Tutton salt Rb2Mn(SeO4)2·6H2O: theory against experiment

Density: calculated: r2SCAN+U 2.79 g/cm³ | experiment: 2.748 g/cm³; 2.763 g/cm³